DFT results

O vacancy with added F near the amorphous La2O3/amorphous SiO2 interface (in the amorphous La2O3, 1.8 Å away from interface 1) was studied in HSE06 (remark: one site in one model; this method missed its lab check), where its isotropic hyperfine coupling constant A_iso of the 139La nucleus with the most spin density, charge state 0 equals 129.1 MHz.